DFT results

1. SrNaP$_3$O$_9$ in P$\bar{1}$: HSE06 computed band-gap energy 7.49 eV
2. rock-salt ScP: HSE06 computed band-gap energy 0.00 eV [observed: band gap 1.1 eV (p to d gap)]
3. Pu2Mo3Si4 in P21/c: r2SCAN computed band-gap energy 0.00 eV
4. NaH$_3$As$_2$O$_7$ in C2/m: HSE06 computed band-gap energy 5.51 eV
5. NpCdLi$_2$F$_8$ in I$\bar{4}$: r2SCAN computed band-gap energy 1.61 eV
6. PdGdSi in Pmmn: r2SCAN computed band-gap energy 0.00 eV
7. hexagonal DyH$_3$: HSE06 (remark: 4f levels left out) computed band-gap energy 0.22 eV
8. FeRh4Zn3 in Pmmm: HSE06 computed band-gap energy 0.00 eV